Task: estimate the B3LYP-D4/C-PCM with 12 explicit outer waters result for [MnF3(H2O)3]⁻ in aqueous solution (octahedrally coordinated, sextet spin state).
Answer: mean length of the Mn–F bonds 2.091 Å, average Mn–OH₂ bond length 2.316 Å, total number of HBs donated to the outer solvating waters 6 and number of hydrogen bonds donated to the solute by outer-shell water molecules 8

Q: What does RPBE on rescaled r2SCAN geometries give for a suspended (0001)-oriented film, 0.9 nm in thickness, of hexagonal Pd2Si [P-62m] (5 atomic layers thick, each surface Pd/Si-terminated and cut 1.75 Å above the underlying Pd/Si layer, T = 300 K, current in the [1-100] direction) (remark: not checked against measurements)?
A: The ballistic-limit G/W (chemical potential shift Δμ = -0.2 eV) is 4.66 G₀/nm, the ballistic-limit G/W (chemical potential shift Δμ = -0.1 eV) is 3.30 G₀/nm, the ballistic-limit G/W (chemical potential shift Δμ = +0.1 eV) is 4.53 G₀/nm and the ballistic-limit G/W (chemical potential shift Δμ = +0.2 eV) is 5.17 G₀/nm.

Task: estimate the ωB97M-V/SMD//B3LYP-D4 result for the first intermediate in the aqueous cleavage of the Si-O bond of Si(OH)3-OSi(OH)F2 (a cluster model of SiO2) by HF with H3O⁺ (3 further explicit waters, etchant at 1 mol/L, its parts already together, associative path; at this point: adduct).
Answer: bond order (Wiberg) of the Si–O linkage to the departing fragment 0.64, IAO partial charge of the central Si 1.95 e, IAO charge on the leaving O -1.03 e and WBI(Si–F, new bond) 0.53

Q: What does transition-state theory on optB88-vdW//r2SCAN+rVV10 give for pentakis(dimethylamido)tantalum adsorbed on amorphous Al2O3 with 7.2 OH/nm² (in-plane cell area 1.11 nm²) (remark: not checked against measurements; crowded by its periodic images; includes a rearrangement of the surface; one patch of a glass that a learned potential made; the slab has a lower form)?
A: The Arrhenius activation energy for molecular desorption (250 °C) is 1.65 eV, the 150 °C rate constant for desorption as the intact molecule, as log10(k/s⁻¹) is 2.5, the 250 °C rate constant for desorption as the intact molecule, as log10(k/s⁻¹) is 6.3, the 350 °C rate constant for desorption as the intact molecule, as log10(k/s⁻¹) is 8.8 and the 450 °C rate constant for desorption as the intact molecule, as log10(k/s⁻¹) is 10.6.

Task: estimate the ωB97M-V//r2SCAN+rVV10 result for the reaction ZnCl2* + CO(g) → ZnCl2(CO)* at a top Zn atom (originally bonded to 3 O) on ZnO(10-10) (wurtzite, P6_3mc, bare surface) (1.34 nm² slab cell) (remark: not checked against measurements; a state may be metastable).
Answer: reaction energy for uptake of the ligand -0.20 eV

Task: estimate the ωB97X-D3(BJ) result for gaseous AsCl2(NEt2)⁻ (doublet, anion of: dichloro(diethylamino)arsine).
Answer: q_Hirshfeld(As) 0.18 e, Hirshfeld net atomic charge on each chlorine -0.46 e, Hirshfeld charge of the diethylamido group -0.25 e, Hirshfeld ρs(As) 0.75, Hirshfeld spin population on each Cl atom 0.05 and sum of Hirshfeld atomic spin populations over the diethylamido ligand 0.16

Task: estimate the ωB97M-V//r2SCAN+rVV10 result for the reaction Si2H6(g) + Cl* → SiH3* + SiH3Cl(g) (exchange with a surface group; the two bonds swap partners) at a surface Ge atom next to Si on Si(001)-(2×1):Cl (in-plane supercell area 2.36 nm²) (remark: not checked against measurements; includes a rearrangement after desorption).
Answer: ΔE‡_overall, largest rise from any state to a subsequent one, desorption step included 2.19 eV

Task: estimate the r2SCAN on r2SCAN+rVV10 geometries result for intact adsorbed AlH3(NEtMe2) on α-cristobalite SiO2 (101) with silanol number αOH = 4.9 nm⁻² (single silanols) (at a coverage of 0.61/nm²).
Answer: ΔVL on adsorption with respect to the adsorbate-free substrate -0.61 eV

Task: estimate the ωB97M-V//ωB97X-D3(BJ) result for the gas-phase dissociation Si(SiCl3)⁺ (rearranged) → Si⁺ + SiCl3 (remark: not checked against measurements).
Answer: ΔE of dissociation at 0 K 3.46 eV

Task: estimate the DD-RSH-CAM result for the As_Al defect in monoclinic Al7BN8 [Cm] (ordered alloy, Wyckoff position 4b, coordinated by 4 N at an average distance of 1.90 Å).
Answer: (0/+2) CTL above the VBM 3.85 eV, (0/+2) CTL below the CBM 2.07 eV, (-2/0) CTL above the VBM 4.80 eV and (-2/0) CTL below the CBM 1.11 eV

Q: What does PBEsol ΔSCF on r2SCAN+rVV10 geometries give for an S atom (bonded to 4 Mo of the surface) of reacted COS (split into CO (on Mo) and S (on Mo)) on bare Mo(110) (coverage 0.89 per nm²) (remark: its lab check passed, but had no case like this; other products may be lower)?
A: The S 2p3/2 binding energy (referenced to the Fermi level, calibrated to one measured line) is 161.80 eV.

Task: estimate the PBEsol ΔSCF on r2SCAN+rVV10 geometries result for an O atom (in MoO2; bonded to Mo) of the adsorbed product of the step MoO2Cl* → MoO2* + Cl* (earlier: MoO2Cl2 dissociates at its bond to Cl) on clean Co(0001) (at a coverage of 1.19/nm²) (remark: not checked against measurements; the product may have lower forms).
Answer: O 1s CLS vs. Mo-bonded O in gas-phase MoO2Cl2 (WF of the adsorbate-free surface added) -3.79 eV

Task: estimate the ωB97M-V result for the gas-phase reaction Ti(NMe2)3(OtBu) → Ti(NMe2)3(OH) + Me2C=CH2 (remark: not checked against measurements).
Answer: Δ‡H at 298 K (one step) 245.7 kJ mol⁻¹, ΔG^‡ for one step at 298 K, 1 bar 245 kJ mol⁻¹, ΔG^‡ for one step at 500 K, 1 bar 244 kJ mol⁻¹, ΔG^‡ for one step at 700 K, 1 bar 243 kJ mol⁻¹ and one-step entropy change on activation at 298 K and 1 bar 3 J/(mol K)

Task: estimate the one-shot HSE06 on r2SCAN+rVV10 orbitals and geometries result for a substrate-free Hf0.5Zr0.5O2 film 8 cation layers thick, cut parallel to the (011) plane of the monoclinic P21/c crystal (ordering: alternating Hf/Zr planes, in-plane lattice: relaxed, areas: as cut, adsorbates: none) (remark: this method missed its lab check; the k-mesh can miss a band edge).
Answer: IE from the bulk valence band edge (two-face mean) 7.16 eV

Task: estimate the r2SCAN+rVV10//rev-vdW-DF2 result for SiHOCH(CH3)2* → SiOCH(CH3)2* + H* on the Si-terminated C54-TiSi2(111) surface (remark: not checked against measurements).
Answer: energy change of the surface reaction, each species adsorbed on its own 0.16 eV

Q: What does r2SCAN meta-GGA give for an O atom (bonded to 1 In and 3 Zn; 1.83 Å from the defect) at interstitial H (charge -1; as a hydroxyl; nearest metals Zn at 2.3 Å, Zn at 2.4 Å, Zn at 2.4 Å, Zn at 2.5 Å and In at 2.8 Å) in amorphous InZnO_x (In/Zn = 1/5) (remark: such values missed their lab check; a learned potential made the glass; it may ionize in a larger cell; metals trap two of the electrons, and in HSE06 such forms are almost never as stable as charge +1)?
A: The ¹⁷O C_Q is 1.82 MHz and the η (EFG) is 0.68.

Task: estimate the r2SCAN+rVV10 on r2SCAN geometries result for an extra Mo atom in amorphous In2O3 (mean over cells' lowest sites) (remark: not checked against measurements; a learned potential made the glass; charge or spin leaves the guest in some cells; a charge between them is left out, as it didn't stay on the guest; inside a band).
Answer: (0/+6) CTL above the VBM 1.67 eV

Task: estimate the HISS result for extra O atom at an interstitial site near the amorphous HfO2/amorphous InGaZnO4 interface (3.9 Å deep in the a-HfO2 layer measured from interface 1, with bonds to 3 Hf and 1 O when charged +2, and to 3 Hf when charged -2) (remark: one site in one model; includes a wider rearrangement of the stack; the defect moves or rebonds away from this site; not converged with the cell's size; its depth differs with its charge; the same calculation in HSE06 missed its lab check).
Answer: effective correlation energy U (negative for negative-U behavior), charge state -1 -2.07 eV

Q: What does scalar-relativistic r2SCAN give for an isolated pair of neutral Ti and Cr atoms (lowest electronic state found)?
A: The HOMO energy at 0.5 Å is -3.29 eV, the HOMO energy at 0.6 Å is -3.88 eV, the HOMO energy at 0.7 Å is -3.18 eV, the HOMO energy at 0.8 Å is -3.56 eV, the HOMO energy at 0.9 Å is -5.08 eV and the HOMO energy at 1 Å is -3.62 eV.

Task: estimate the r2SCAN meta-GGA result for an O atom (bonded to 4 Zn; 3.08 Å from the defect) at interstitial H (charge -1; as H on metal; nearest metals Zn at 1.6 Å, Zn at 2.7 Å, Zn at 2.8 Å, Zn at 3.0 Å and Zn at 3.2 Å) in amorphous GaZnO_x (Ga/Zn = 1/5) (remark: not checked against measurements; a learned potential made the glass; usually not the lowest form at this charge; includes a lasting rearrangement of the glass; without the cell's charged background, about 0.2 eV higher per unit of positive charge; with the core hole its sign may differ).
Answer: ΔEB(O 1s, initial state) with respect to the pristine-film O average -0.28 eV and initial-state O 1s core-level binding energy shift relative to the same atom in the defect-free structure -0.24 eV

Task: estimate the ωB97M-V//ωB97X-D3(BJ) result for the gas-phase dissociative electron attachment e⁻ + C2HF3 → CF2=CH + F⁻ (parent molecule: trifluoroethylene) (remark: not checked against measurements).
Answer: thermodynamic threshold energy at 0 K 1.85 eV

Q: What does rev-vdW-DF2 give for a 5-layer stack of WSe2 in AbA BcB AbA BaB AbA stacking (sites lettered from the bottom, anions in capitals) (remark: not checked against measurements)?
A: The valence band edge Ev relative to the vacuum above the top surface is -5.072 eV and the conduction band minimum relative to the top vacuum level is -4.038 eV.

Task: estimate the LAK on r2SCAN geometries result for a Zn atom (bonded to 4 O; 3.74 Å from the defect) at interstitial H (charge -1; as a hydroxyl; nearest metals Zn at 2.3 Å, Zn at 2.5 Å, Zn at 2.6 Å, In at 2.7 Å and Zn at 3.0 Å) in amorphous InZnO_x (In/Zn = 1/3) (remark: such values missed their lab check; a learned potential made the glass; it may ionize in a larger cell; metals trap two of the electrons, and in HSE06 such forms are almost never as stable as charge +1).
Answer: ⁶⁷Zn NMR quadrupolar coupling parameter C_Q -19.0 MHz

Task: estimate the LC-ωPBE-D3(BJ)/SMD//B3LYP-D4 result for the hydrolysis by H2O(l) of the Si–N linkage in hydrogen-rich nitride or polysilazane modeled as the SiH2(NH2)-NHSiH3 cluster (associative route in pure H₂O, 3 explicit waters in addition to the reactants) (remark: this method missed its lab check; ωB97M-V's Si-N barriers are far below those from measured etch rates).
Answer: activation free energy at 25 °C (largest rise from the reactants or any earlier minimum) 78.9 kJ mol⁻¹ and per-bond log10 TST rate (rate in s⁻¹) in water alone at T = 25 °C -1.0

Task: estimate the r2SCAN+rVV10//rev-vdW-DF2 result for the reaction Nb(N(CH3)2)5(g) + 2 SiH3CH3(g) → NbSi2(s) + 5 CH3NCH2(g) + 9/2 H2(g) + 2 CH4(g) (remark: this method missed its lab check, putting depositions too far uphill).
Answer: ΔE_elec of reaction 4.78 eV, free energy change of the reaction at 200 °C, 1 bar of each gas -1.65 eV, free energy change of the reaction at 300 °C, 1 bar of each gas -2.81 eV and free energy change of the reaction at 400 °C, 1 bar of each gas -3.98 eV

Task: estimate the scalar-relativistic LDA result for an isolated neutral Mg–Pt atom pair (zero of energy at infinitely separated atoms, lowest electronic state obtained) (remark: not checked against measurements; lacks spin-orbit coupling, which matters here).
Answer: V(r = 0.9 Å) 169.9 eV, V(r = 1 Å) 107.1 eV, V(r = 1.1 Å) 67.55 eV, V(r = 1.2 Å) 42.09 eV, V(r = 1.3 Å) 25.86 eV and V(r = 1.4 Å) 15.43 eV

Task: estimate the r2SCAN+rVV10 result for AlN(0001) with NH2 on three of every four top Al atoms and NH3 on the fourth, with adsorbed W(CO)6 (molecular adsorption, coverage 1.00 nm⁻²) (remark: the slab has an unscreened polarization field).
Answer: minimum non-bonding separation of adsorbate O from surface H 2.57 Å

Q: What does RPBE give for a twin boundary on the (50-52) plane of WC-structure WC (remark: not checked against measurements)?
A: The W_sep (work of separation) is 3.64 J/m^2.

Task: estimate the HSE06 hybrid DFT result for amorphous InGaZnO4 (quenching rate = 3 K/ps) containing one interstitial N2 molecule (at a void-edge site hosting molecular N2 at q = 0, one N coordinated to In at 2.54 Å, the other not metal-coordinated, EF = EC, N2 gas reference) (remark: a learned potential made the glass; not checked against measurements; without dispersion; one site in one model).
Answer: energy of formation for charge state 0 1.51 eV

Q: What does HSE06 on r2SCAN geometries give for an O atom (bonded to 1 Ga and 2 Zn; 3.79 Å from the defect) at an O vacancy holding two H (charge +2; as one H on metal and a hydroxyl; the missing O was bonded to 3 Ga; nearest metals Ga at 1.6 Å, Ga at 2.0 Å, Ga at 2.3 Å, Zn at 3.1 Å and Ga at 3.2 Å) in amorphous GaZnO_x (Ga/Zn = 2/1) (remark: such values missed their lab check; a learned potential made the glass)?
A: The ¹⁷O C_Q is 5.52 MHz.

Q: What does ωB97M-V/SMD//B3LYP-D4 give for hydrolysis of the Si–Si bond in the SiGeSn cluster model Si(SiH3)(SnH3)(OH)-SiH3 in aqueous solution (3 additional explicit water molecules, pure water, direct pathway without an adduct) (remark: this method missed its lab check)?
A: The gas-phase electronic component of the free-energy barrier at 25 °C is 155.9 kJ mol⁻¹, the continuum solvation contribution to the Gibbs energy of activation at 25 °C is -87.7 kJ mol⁻¹, the zero-point correction to the Gibbs free energy barrier at 25 °C is 1.0 kJ mol⁻¹, the thermal enthalpy component of the free energy barrier at 25 °C is -2.4 kJ mol⁻¹ and the −TΔS contribution to ΔG‡ at 25 °C is 49.1 kJ mol⁻¹.

Task: estimate the HSE06 on r2SCAN geometries result for the I1 stacking fault on (0001) in hexagonal BeO [P6_3mc] (in-plane biaxial strain of +2% (positive = tensile)).
Answer: −eΔφ across the fault, going toward the cation face (φ = electrostatic potential) -0.166 eV